Calculated properties

Formula, Symmetry, System, observed, Functional, Remark, Result
silver antimony diselenide, No. 62, -, AgSbSe2 (Fm-3m): band gap 0.58 eV (298 K), DD-r2SCANH, -, calculated band-gap energy 1.4 eV
SnIrZrLi, No. 216, -, -, r²SCAN, -, average volume per atom 17 Å^3/atom
Cd4SnS5, I4/mmm, -, -, r²SCAN, -, "near-Fermi-level density of states (DOS, window half-width ≈ 0.2 eV) 0.084 states/eV per atom"
L12 FeNi₃, No. 221, -, -, r²SCAN, -, heat of formation -0.1 eV/atom
MoZrS₂Te₂, No. 187, -, -, HSE06, doubtful: it includes the strain energy of another functional's geometry, heat of formation -0.9 eV/atom
Ra₄SO₃, No. 12, -, -, r2SCAN+D4, -, average volume per atom 27 Å^3/atom
TaRhAgCu, F-43m, -, -, r2SCAN+rVV10, -, "near-Fermi-level density of states (DOS, window half-width ≈ 0.2 eV) 0.877 states/eV per atom; average electron speed at the Fermi level 2.886 10⁵ m/s"
LaRu2In2B, P4/mmm, -, -, PET-OMat-S (machine-learned potential), without LO-TO splitting, top zone-centre optical mode 443 cm⁻¹
BaSrF₄, No. 166, -, -, r²SCAN, without LO-TO splitting, top zone-centre optical mode 308 cm⁻¹
Pt₂HfS₅Se, No. 156, -, -, HSE06+D3(BJ), -, average volume per atom 19 Å^3/atom
In3GaS2Se4, P1, -, -, HSE06, -, average nearest-neighbor distance around In (CN = 4) 2.574 Å
TaLaBa₂O₆, No. 12, -3% biaxial (001) strain at constant perpendicular cell length, "unstrained Ba(La0.5Ta0.5)O3 (alloy): static permittivity 37 (ceramic, microwave frequency)", PBEsol, -, static dielectric constant ε0 29
Sr2Sn4TeS5, C2, -, -, r²SCAN, -, average volume per atom 28 Å^3/atom
W₃As₄, No. 139, -, -, HSE06, -, "near-Fermi-level density of states (DOS, window half-width ≈ 0.2 eV) 0.519 states/eV per atom"
Ti3SnO8, Immm, -, -, r²SCAN, -, ρ 4.984 g/cm³; nearest-neighbor distance averaged over all atoms 1.962 Å; length of lattice vector a 6.032 Å; lattice parameter b 6.564 Å; lattice parameter c 6.568 Å; average nearest-neighbor distance around Ti (CN = 6) 1.967 Å
MgCd₃Se₄, No. 160, -, -, PET-OMat-S (machine-learned potential), -, average volume per atom 29 Å^3/atom